Simulation summary

HSE06 predicts that Cs$_{i}$ in monoclinic Cs$_2$Rb$_3$Br$_5$ (space group C2/m, No. 12) has a transition level above valence band (+1/0) of 4.99 eV and a transition level below conduction band (+1/0) of 0.21 eV.
HSE06 gives V$_{O}$ in HT-clinoenstatite magnesium metasilicate (Wyckoff site 8f, x = 0.12, y = 0.25, z = 0.16) (remark: further charges may be stable) a transition level above valence band (+2/0) of 3.49 eV and a transition level below conduction band (+2/0) of 3.09 eV.
r²SCAN with HSE06 band edges predicts that N on S's site in Ag2CdZn3Ga2S8 (space group P1) (site 1a at 0.85 0.82 0.74) has a transition level above valence band (0/-1) of 0.73 eV and a transition level below conduction band (0/-1) of 1.93 eV.
HSE06 predicts that the Be$_{C}$–H$_{i}$ pair in cubic carbon (space group Fd-3m, No. 227) (remark: at or just beyond a band edge in HSE06) has a transition level above valence band (+1/0) of -0.08 eV and a transition level below conduction band (+1/0) of 5.38 eV.
r²SCAN with HSE06 band edges predicts that Al$_{Zn}$ in monoclinic Zn$_2$Si$_2$AsP$_3$ (space group C2, No. 5) has a transition level above valence band (+1/0) of 1.86 eV and a transition level below conduction band (+1/0) of 0.04 eV.
HSE06 gives V$_{S}$ in monoclinic Hg$_2$CdS$_3$ (space group Cc, No. 9) (crystallographic site 4a located at 0.37, 0.42, 0.12) (remark: further charges may be stable) a transition level above valence band (+2/+1) of 0.94 eV, a transition level below conduction band (+2/+1) of 0.02 eV, a transition level above valence band (+1/0) of 0.95 eV and a transition level below conduction band (+1/0) of 0.00 eV.
HSE06 predicts that Cu vacancy in Cu2CdGeSe2S2 (space group C2) has a transition level above valence band (0/-1) of 0.05 eV and a transition level below conduction band (0/-1) of 1.15 eV.
HSE06 predicts that F$_{O}$ in monoclinic gallium vanadate (space group C2/m, No. 12) (4i site at (0.37, 0, 0.3)) (remark: further charges may be stable) has a transition level above valence band (+1/0) of 2.56 eV and a transition level below conduction band (+1/0) of 1.15 eV.
PBE0 predicts that N on O's site next to Nb on Zr's site in monoclinic ZrO2 (space group P21/c) has a transition level above valence band (+3/0) of 1.92 eV, a transition level above valence band (0/-1) of 4.62 eV and a transition level above valence band (-1/-2) of 5.19 eV.
PBE0 predicts that Ti on Hf's site next to a vacancy of Hf in HfSiO4 (space group I41/amd) (remark: Ti_Hf–v_Hf(-4) may not be converged; Ti_Hf–v_Hf(-5) may not be converged) has a transition level above valence band (-4/-5) of 5.94 eV.
r²SCAN+rVV10 with HSE06 band edges gives V$_{Sb}$ in tetragonal KCdSb (space group P4/nmm, No. 129) (remark: further charges may be stable) a transition level above valence band (+1/0) of 0.36 eV and a transition level below conduction band (+1/0) of 0.01 eV.
r²SCAN with HSE06 band edges gives C$_{O}$ in triclinic Zr$_2$ON$_2$ (space group P1, No. 1) (crystallographic site 1a located at 0.29, 0.3, 0.82) (remark: further charges may be stable) a transition level above valence band (+4/+3) of 0.97 eV, a transition level below conduction band (+4/+3) of 1.68 eV, a transition level above valence band (+3/+2) of 1.29 eV, a transition level below conduction band (+3/+2) of 1.36 eV, a transition level above valence band (+2/-2) of 1.45 eV and a transition level below conduction band (+2/-2) of 1.20 eV.
HSE06 predicts that C on As's site in skutterudite CoAs3 (space group Im-3) has a transition level above valence band (0/-1) of 0.00 eV and a transition level below conduction band (0/-1) of 0.61 eV.
r²SCAN+rVV10 with HSE06 band edges predicts that Zn$_{Cu}$ in orthorhombic copper(I) dicyanamide (space group Cmcm, No. 63) has a transition level above valence band (+1/0) of 2.44 eV, a transition level below conduction band (+1/0) of 0.96 eV, a transition level above valence band (0/-1) of 2.80 eV and a transition level below conduction band (0/-1) of 0.60 eV.
HSE06 predicts that interstitial H in CaY2O4 (space group Cmcm) has a transition level above valence band (+1/-1) of 3.95 eV and a transition level below conduction band (+1/-1) of 0.77 eV.
HSE06 predicts that V$_{O}$ in triclinic Ga$_3$AlO$_6$ (space group P-1, No. 2) (2i site at (0.23, 0.33, 0.39)) (remark: further charges may be stable) has a transition level above valence band (+2/0) of 2.87 eV and a transition level below conduction band (+2/0) of 1.76 eV.
HSE06 gives Cd on Ga's site next to Cd on Ga's site in zinc-blende GaP (space group F-43m) a transition level above valence band (-1/-2) of 0.59 eV and a transition level below conduction band (-1/-2) of 1.65 eV.
HSE06 predicts that H$_{i}$ in wurtz-stannite AgCd$_2$GaS$_4$ (remark: further charges may be stable) has a transition level above valence band (+1/-1) of 2.14 eV and a transition level below conduction band (+1/-1) of 0.08 eV.
HSE06 gives In$_{Cd}$ in orthorhombic CdZnS$_2$ (space group Pna2$_1$, No. 33) (remark: further charges may be stable) a transition level above valence band (+1/0) of 2.65 eV and a transition level below conduction band (+1/0) of 0.03 eV.
DD-RSH-CAM gives Mg on Lu's site in Lu2Ti4O11 (space group C2/c) a transition level above valence band (+1/0) of 1.59 eV, a transition level below conduction band (+1/0) of 4.42 eV, a transition level above valence band (0/-1) of 1.89 eV and a transition level below conduction band (0/-1) of 4.11 eV.
r²SCAN with HSE06 band edges gives Sb$_{Se}$ in monoclinic CuAuSe$_4$ (space group P2$_1$/m, No. 11) (Wyck. 4f, x/a = 0.1, y/b = 0.5, z/c = 0.31) a transition level above valence band (0/-1) of 0.08 eV and a transition level below conduction band (0/-1) of 0.40 eV.
HSE06 predicts that the V$_{Si}$–O$_{i}$ pair in beta-silicon nitride (remark: v_Si–O_i(+2) can rearrange into a lower defect; v_Si–O_i can rearrange into a lower defect) has a transition level above valence band (+3/+2) of 0.18 eV and a transition level below conduction band (+3/+2) of 5.59 eV.
DD-RSH-CAM predicts that Sn$_{In}$ in orthorhombic Mg$_2$InPN$_4$ (space group Pmn2$_1$, No. 31) (remark: further charges may be stable) has a transition level above valence band (+1/0) of 3.50 eV, a transition level below conduction band (+1/0) of 0.41 eV, a transition level above valence band (0/-1) of 3.74 eV and a transition level below conduction band (0/-1) of 0.17 eV.
HSE06 predicts that H$_{i}$ in hexagonal tungsten disilicide (space group P6$_2$22, No. 180) has a transition level above valence band (+1/0) of 0.44 eV and a transition level below conduction band (+1/0) of 0.00 eV.
r²SCAN+rVV10 with HSE06 band edges predicts that Te vacancy in ZnIn2TeSe3 (space group P1) has a transition level above valence band (+2/0) of 0.22 eV and a transition level below conduction band (+2/0) of 1.44 eV.
HSE06 gives F$_{S}$ in rhombohedral RbPt$_2$S$_3$ (space group R-3m, No. 166) a transition level above valence band (+1/0) of 0.96 eV, a transition level below conduction band (+1/0) of 1.21 eV, a transition level above valence band (0/-1) of 1.66 eV and a transition level below conduction band (0/-1) of 0.51 eV.
r²SCAN+rVV10 with HSE06 band edges gives Sb on Sn's site in Ba13Sn8Si6As22 (space group I-42m) (remark: further charges may be stable) a transition level above valence band (+1/-1) of 0.78 eV and a transition level below conduction band (+1/-1) of 0.39 eV.
HSE06 gives Si$_{Ga}$ in tetragonal AgHg$_2$GaS$_4$ (space group I-42m, No. 121) a transition level above valence band (+1/0) of 1.19 eV and a transition level below conduction band (+1/0) of 0.00 eV.
r²SCAN predicts that the P$_{In}$–Zn$_{In}$ pair in indium phosphide has a transition level above valence band (+1/0) of 0.91 eV and a transition level above valence band (0/-1) of 1.11 eV.
DD-RSH-CAM predicts that V$_{Se}$ in monoclinic Ag$_2$Al$_2$Se$_3$S (space group C2, No. 5) (crystallographic site 2a located at 0, 0.71, 0) has a transition level above valence band (+2/0) of 1.41 eV, a transition level below conduction band (+2/0) of 1.71 eV, a transition level above valence band (0/-1) of 2.48 eV and a transition level below conduction band (0/-1) of 0.64 eV.
DD-RSH-CAM gives Mo$_{C}$ in 4H-silicon carbide (space group P6$_3$mc, No. 186) (Wyck. 2b, frac. coords. 1/3 2/3 0.44) (remark: further charges may be stable) a transition level above valence band (+3/+2) of 0.57 eV, a transition level below conduction band (+3/+2) of 2.78 eV, a transition level above valence band (+2/+1) of 1.38 eV, a transition level below conduction band (+2/+1) of 1.98 eV, a transition level above valence band (+1/0) of 1.87 eV and a transition level below conduction band (+1/0) of 1.49 eV.
HSE06 predicts that Fe$_{Mg}$ in orthorhombic MgZn$_2$S$_3$ (space group Imm2, No. 44) has a transition level above valence band (+1/0) of 0.81 eV, a transition level below conduction band (+1/0) of 2.88 eV, a transition level above valence band (0/-1) of 3.55 eV and a transition level below conduction band (0/-1) of 0.14 eV.